Computed values

Within PBEsol on HSE06 geometries, a substitutional nickel atom (Ni$_\text{Si}$) in Si (charge -1, spin 1/2, about Cs symmetry, nucleus: Si with 4 Si at 2.36 to 2.39 Å, 3.86 Å from the atom with the most spin, mean of 2 alike) (remark: not the lowest state that a search found; the ground state is unsure) is found to have a ∫(ρ↑ − ρ↓) dV over the atom's Voronoi cell of 0.004 electrons.